DFT results

PBE predicts that a Cd atom occupying a Ga lattice site in L21 Co2MnGa (site fraction 1/8) (remark: doubtful) has a DOS within ~0.4 eV of EF of 0.708 states/eV per atom and a spin polarization around the Fermi energy of 48.70 %. GFN1-xTB (tight binding) predicts that W substituting for Mo in NbMoSe4 [P-6m2] (1 in 4) has a DOS within ~0.4 eV of EF of 0.562 states/eV per atom. PBEsol gives TiRuNiAl [P4mm] a DOS within ~0.2 eV of EF of 0.374 states/eV per atom, an average electron speed at the Fermi level of 3.676 10⁵ m/s, a Voigt–Reuss–Hill shear modulus of 96.94 GPa, a Young's modulus (Voigt–Reuss–Hill average) of 250.2 GPa, a C11 of 319.9 GPa and a C12 of 153.9 GPa. PBEsol gives the L21 Ni2MnSn (110) surface (6.3 Å thick film) a work function of 4.58 eV. PBEsol predicts that the (001) surface of MoCrSi2 [P21] (14.1 Å film) has a DOS within ~0.2 eV of EF of 0.817 states/eV per atom, a spin polarization around the Fermi energy of 22.91 % and a largest on-site spin moment of 1.397 μ_B. PBE predicts that a neutral Si vacancy (site 4 of 6) in Si6Ge5Sn [P3m1] (36-atom cell, from the pure elements) (remark: doubtful) has a formation enthalpy of 2.60 eV. PBE predicts that SnSi5C6 [P31m, No. 157] has a minimum optical phonon frequency ω_min at the Γ point (imaginary modes negative) of 187.6 cm⁻¹. HSEsol gives the (0001) surface of β-Si3N4 [P63/m] (7.3 Å film) an ionization potential of 6.69 eV. PBEsol gives a neutral C-site vacancy (site 1 of 3) in Ti8C5 [R-3m, No. 166] (C-rich environment, 26 atoms per supercell) a formation enthalpy of 2.92 eV. PBEsol predicts that the CaLaCd2 (110) surface [Fm-3m, No. 225] (5.4 Å thick film) has a mean nearest-neighbor separation of 3.184 Å, a vertical distance between the film's topmost and bottommost nuclei of 3.378 Å and a shortest interatomic contact of 3.109 Å. PBE+rVV10L predicts that HfTiNbVO8 [Cm, No. 8] (remark: doubtful: it includes the strain energy of another functional's geometry) has an energy relative to the composition-weighted average of HfTiV2O8 and HfTiNb2O8 in their Cm forms of -30.89 meV atom⁻¹. r²SCAN gives TaMoS4 [P-6m2] a DOS within ~0.4 eV of EF of 0.319 states/eV per atom.